r2SCAN+rVV10 predicts that a Ga atom (in C4H10Ga; bonded to 2 C, and to 2 N and Al of the surface) of reacted GaEt3 (split into C4H10Ga (on Al and N) and C2H5 (on Al)) on bare AlN(10-10) surface (adsorbed at a surface density of 1.08 × 10¹⁴ per cm²) (remark: other products may be lower) has a smallest bonded Ga–C distance of 1.99 Å, a maximum Ga–C bond length of 2.01 Å, a d_min(Ga_ads–N_surf) of 2.06 Å, a d_max(Ga–N_surf) of 2.10 Å, a bond length between adsorbate Ga and surface Al of 2.58 Å and a vertical offset Δz from the highest non-H atom of the pre-adsorption surface of 1.6 Å.

HSE06 on r2SCAN geometries predicts that an O atom (bonded to 3 In and 1 Ga; to 2 In and 1 Ga without the defect; 3.13 Å from the defect) at an O vacancy (charge 0; the missing O was bonded to 1 In and 2 Ga; nearest metals In at 1.5 Å, Ga at 1.9 Å, In at 3.2 Å, Ga at 3.2 Å and Ga at 3.4 Å) in indium gallium oxide (amorphous, 2 In per 1 Ga) (remark: such values missed their lab check; a learned potential made the glass; includes a lasting rearrangement of the glass) has a ¹⁷O QCC (C_Q) of 2.57 MHz.

HSE06 ΔSCF on r2SCAN+rVV10 geometries gives a C atom (bonded to 3 H and N; 2.6 Å above the adsorbate-free surface's top heavy atom; one of 5 alike) of intact adsorbed HfCp(NMe2)3 on clean β-Ga2O3(010) surface (adsorbed at a surface density of 0.73 × 10¹⁴ per cm²) (remark: its lab check passed, but had no case like this; the surface is metastable, as it has a lower form; partly dissociated, with a bond stretched by over 18%; a bond of the surface opens) a C 1s core-level binding energy (CLBE, from the surface's pre-adsorption vacuum level, aligned to one measured peak) of 291.40 eV.

r2SCAN+rVV10//rev-vdW-DF2 gives the reaction Ru(PhEt)(chd)* → Ru(PhEt)* + chd* on Ru(0001) precovered with 7.5 O per nm² (1.59 nm² cell, PhEt: ethylbenzene, chd: 1,3-cyclohexadiene) (remark: the same calculation in rev-vdW-DF2 missed its lab check on clean surfaces' barriers; the path may rise further; any barrier to entering the layer is left out; only an estimate, as no saddle converged) an apparent activation energy relative to the gas-phase reactant of -0.56 eV.

rev-vdW-DF2//r2SCAN+rVV10 predicts that the ligand transfer F* + Zn(C2H5)2 → C2H5* + ZnF(C2H5), which hands C2H5 to a top Al atom (originally bonded to 2 O and 2 F) on fluorine-passivated α-Al2O3(0001) with 10.2 fluorine atoms per nm² (1.37 nm² slab cell) (remark: not checked against measurements; the starting site has a lower form) has an energy of the lowest-energy bound state located relative to the separated reactants of -1.23 eV and an energy of the separated products relative to the most strongly bound state found of 1.60 eV.

rev-vdW-DF2 gives the reaction Al(hfac)I2* → AlI2* + hfac* on Al/Cu-terminated θ-CuAl2(101) (hfac: hexafluoroacetylacetonate) (remark: this method puts whole depositions too far uphill; the surface itself rearranges) a surface reaction energy ΔE, each adsorbate in its own cell of 0.30 eV.

transition-state theory on r2SCAN+rVV10 gives the ligand transfer F* + BCl3 → Cl* + BFCl2, which hands Cl to the added Zr atom (originally bonded to 6 F) on β-ZrF4(100) with one extra ZrF4 unit (1.54 nm² slab cell) (remark: this method missed its lab check on barriers) a common logarithm of the reaction frequency per free site in s⁻¹ at 150 °C, gas supplied at 1 Torr of 4.1, a common logarithm of the reaction frequency per free site in s⁻¹ at 250 °C, gas supplied at 1 Torr of 3.5 and a common logarithm of the reaction frequency per free site in s⁻¹ at 350 °C, gas supplied at 1 Torr of 3.1.

rev-vdW-DF2 with spin-orbit coupling predicts that a bilayer of GaSe-type In2SSe (Se-In-In-S from the bottom) on GaSe-type In2SSe (S-In-In-Se from the bottom) in AbbA BccB stacking (sites lettered from the bottom, anions in capitals) (remark: not checked against measurements) has a VBM energy at 0.22 of the way from Γ to K, with the vacuum level above the slab set to zero of -6.149 eV, a fraction of the VBM state localized on layer 1 from the bottom of 49 %, a fraction of the VBM state localized on layer 2 from the bottom of 51 %, a vacuum-aligned CBM at the Gamma point (top-side vacuum reference) of -5.110 eV, a share of the CBM partial charge density in layer 1 from the bottom of 49 % and a share of the CBM partial charge density in layer 2 from the bottom of 51 %.